crystal	symmetry	functional	mixing enthalpy with respect to I4̄2d CuAlS₂ and I4̄2d CuGaS₂ [meV per atom]
Cu₂AlGaS₄	#82	MACE-MPA-0 (machine-learned potential)	-1.186